Computed values

[rev-vdW-DF2] CH* → C* + H* on O-precovered Ir(111) (9.7 O atoms/nm²), 1.03 nm² cell (remark: the barrier may be too high, as the path starts above the reactants' lowest state; the layer rearranges into a higher form than its reference, and a lower one may exist; the search may have missed a lower arrangement of the layer): stretched C-H bond length in the TS geometry (bond breaking) = 1.60 Å, modulus of the imaginary harmonic frequency of the transition structure on a rigid slab = 842 1/cm, net Bader charge of the adsorbate at the transition state = -0.34 e, ΔZPE‡ (forward) = -0.14 eV
[PBEsol ΔSCF on r2SCAN+rVV10 geometries] hydroxylated bixbyite In2O3(111) surface with 3.4 bridging OH groups per nm², surface In atom (bonded to 5 O; 1.3 Å below the adsorbate-free surface's top heavy atom) beside reacted SiMe3Cl (split into C3H9Si (on O) and Cl (on In)), coverage 0.56 per nm² (remark: its lab check passed, but had no case like this; other products may be lower): In 3d5/2 CLS relative to the substrate component = 0.25 eV